Within PBEsol, Sb₄AlNAs₄ in #82 (uniaxially strained by +1% along [110], zero transverse strain) is found to have a DOS within ~0.2 eV of E_F of 0.196 states/eV per atom, a strain energy of 0.427 meV/atom and a σ (uniaxial, tension positive) of 0.618 GPa.